Pd2AuLa (No. 160); DFT-PBEsol; heat of formation: -0.60 eV/atom
VTi3C2Si2 (No. 156); MACE-MPA-0 (machine-learned potential); heat of formation: -0.75 eV/atom
B2Al3P2As3 (No. 160); DFT-PBEsol; heat of formation: -0.13 eV/atom
PdSrTe (No. 109); rSCAN (remark: doubtful: it includes the strain energy of another functional's geometry); heat of formation: -1.24 eV/atom
Ru6Zn2SiGe3 (I4mm); DFT-r2SCAN; heat of formation: -0.25 eV/atom
RhHfLiGe (No. 216); DFT-PBEsol; heat of formation: -0.76 eV/atom
SnPtNb6 (No. 200); DFT-r2SCAN; heat of formation: -0.30 eV/atom
Na2K3RbP2 (No. 156); DFT-HSE06; heat of formation: -0.29 eV/atom